Calculated properties

When the O self-interstitial (O_i) in Al5La3O12 garnet is calculated with r2SCAN, against HSE06's band edges, the donor level below the CBM is 4.47 eV, the acceptor ionisation energy (EA − EV) is 2.77 eV and the depth ΔE of the deepest defect level from the closer of Ec and Ev is 2.44 eV. We ran r2SCAN meta-GGA on Co2NdBaO5 (Pmmm) (remark: 4f moments left out; the magnetic order is undecided) and found that its maximum atomic magnetic moment μ_max is 2.57 μ_B, its μ0M is 0.09 T, its magnitude of the spin polarization at the Fermi level is 12 % and its E(lowest non-FM order) − E(FM) is -77 meV per magnetic atom. When the (331) facet of Ga3Zr2 (Fdd2) is calculated with DFT (PBEsol), the surface formation energy is 1.8 J m-2. When the (331) facet of Ir4YCa (F-43m) is calculated with r2SCAN meta-GGA, the surface formation energy is 2.0 J m-2. When V64RhAl31C32 (P-6m2) is calculated with r2SCAN meta-GGA, the volume per atom is 12 Å³/atom. We ran r2SCAN0 on VBa24Si7O40 (I-4m2) and found that its computed energy gap is 3.9 eV. We ran r2SCAN meta-GGA on the (110) surface of CdZn3O4 (Pmn21) and found that its surface formation energy is 1.1 J m-2. When the (010) surface of Li3VO4 (Pmn21) is calculated with r2SCAN+rVV10, the electron affinity (semilocal DFT) is 2.29 eV and the IE (semilocal DFT) is 6.74 eV. When the (001) surface of In31IrTe16Se32 (Cm) is calculated with r2SCAN+rVV10, the surface formation energy is 0.5 J m-2. We ran r2SCAN meta-GGA on Ta3HfN6 (P21/m) and found that its shear modulus is 178 GPa and its Young's modulus of elasticity is 452 GPa. We ran r2SCAN+rVV10 on the (10-14) surface of Y2CSe (R-3m) and found that its IP is 3.8 eV. We ran r2SCAN+rVV10 on Sc3P2 (Pnma) and found that its enthalpy of formation is -1.4 eV per atom.